Computed values

Task: estimate the r2SCAN+D3(BJ) result for neutral interstitial oxygen (Oᵢ) in hexagonal SrLaPt₂P₂ in P6₃/mmc (simulation box of 36 atoms).
Answer: density of states within about 0.4 eV of the Fermi level 0.276 states/eV per atom